First-principles data

Within rVV10, TaNbSnTe6 (space group #8) is found to have a V/N of 30.1 Å³/atom.
A (010) slab of MgCd2Hg2Te5 (space group #44) (slab thickness = 9.2 Å) was studied in MACE-MPA-0 (machine-learned potential), where its surface energy σ equals 0.16 J/m^2.